Q: What does r2SCAN+rVV10 give for lithium metaarsenate (space group C2/c, #15)?
A: The calculated density is 3.81 g/cc, the energy relative to competing phases is 45 meV per atom and the cohesive energy per atom is 4.37 eV/atom.
In the lab, it shows a density of 3.66 g/cm³ (single crystal, pycnometry).